orthorhombic Al3BP2As2 (space group Pmm2) | PET-OMAD-S (machine-learned potential) | bulk modulus: 87 GPa
MgLaRh4 (space group F-43m) | PBEsol | bulk modulus: 159 GPa
trigonal Al4YLi (space group P-3m1) | PET-OMat-S (machine-learned potential) | bulk modulus: 64 GPa
monoclinic V2GaInO8 (space group C2/m) | PBEsol | bulk modulus: 92 GPa
trigonal Pb2SiGeC2 (space group P3m1) | PET-MAD-S 1.6 (machine-learned potential) | bulk modulus: 55 GPa
monoclinic In3Sc2YS6 (space group C2/m) | PBEsol | bulk modulus: 52 GPa
monoclinic SnHfO4 (space group P21/m) | PET-OMAD-S (machine-learned potential) | bulk modulus: 153 GPa
rhombohedral HfBi2PbO6 (space group R3) | PBEsol | bulk modulus: 84 GPa
Mn2Co4Al3In3 (space group I4/mmm) | MACE-MPA-0 (machine-learned potential) | bulk modulus: 130 GPa
orthorhombic Au2Cs3Br (space group Immm) | PBEsol | bulk modulus: 11 GPa
cubic Al8NiCo3 (space group Pm-3m) | EAM (force field) | bulk modulus: 116 GPa
tetragonal RbCsTe (space group P4/nmm) | PBEsol | bulk modulus: 12 GPa
orthorhombic Fe5Si (space group Cmmm) | PET-OMat-S (machine-learned potential) | bulk modulus: 147 GPa
YLuGe2O7 (space group C2) | PBEsol | bulk modulus: 130 GPa
rhombohedral PbB2GeO6 (space group R-3) | MACE-MPA-0 (machine-learned potential) | bulk modulus: 120 GPa
orthorhombic AlSc5N6 (space group Cmmm) | HSE06 | bulk modulus: 220 GPa
TiPtAuZn (space group I-4m2) | PBEsol | bulk modulus: 180 GPa
rhombohedral ZnAgSH (space group R-3m) | PBEsol | bulk modulus: 66 GPa
monoclinic In3AlAg4Mg2Sr2 (space group Cm) | PET-MAD-S 1.6 (machine-learned potential) | bulk modulus: 48 GPa
trigonal Ag2LaSrSi2 (space group P-3m1) | HSE06 | bulk modulus: 63 GPa
tetragonal Mo2Ti2C3 (space group I4/mmm) | PET-OMat-S (machine-learned potential) | bulk modulus: 231 GPa
orthorhombic NbTaLi2O6 (space group Amm2) | PBEsol | bulk modulus: 73 GPa
trigonal ZnPbSSe (space group P3m1) | PET-OMAD-S (machine-learned potential) | bulk modulus: 50 GPa
rhombohedral Al3PtTa2 (space group R-3m) | MACE-MPA-0 (machine-learned potential) | bulk modulus: 209 GPa
CsNa2ScP2O8 (space group P-3m1) | PBEsol | bulk modulus: 70 GPa
Sn3Se4Te2 (space group P-3m1) | rVV10 | bulk modulus: 25 GPa
orthorhombic PtPdSr2Ge6 (space group Amm2) | PBEsol | bulk modulus: 86 GPa
tetragonal W4MoTa3 (space group P4/mmm) | HSE06 | bulk modulus: 277 GPa
tetragonal HfSc2Al (space group P4/mmm) | PBEsol | bulk modulus: 83 GPa
rhombohedral NbRb3Se3Te (space group R3m) | MACE-MPA-0 (machine-learned potential) | bulk modulus: 16 GPa
monoclinic AgYO2 (space group C2/m) | MACE-MPA-0 (machine-learned potential) | bulk modulus: 94 GPa
rhombohedral Ga3Cs3Sb2AsH3 (space group R3) | PET-MAD-S 1.6 (machine-learned potential) | bulk modulus: 29 GPa